Compound & Space group & Method & V/N [Å³/atom] \\
\hline
CaN$_{2}$SrZn & I4mm, No. 107 & r2SCAN & 17.6 \\